[TaO(C6H4O2)(OH)3]²⁻ in aqueous solution, octahedral, singlet, ligand bound by 2 phenolic O; ligand, in any protonation state: catecholate by ωB97M-V/SMD//B3LYP-D4 with no outer waters → lowest Wiberg bond order from Ta to the ligand's phenolic O 0.37, highest Wiberg bond order from Ta to the ligand's phenolic O 0.56, Ta–oxo bond order (Wiberg) 1.58, smallest Ta–O(hydroxide) Wiberg bond index (WBI) 0.66, highest WBI among the Ta–OH bonds 0.72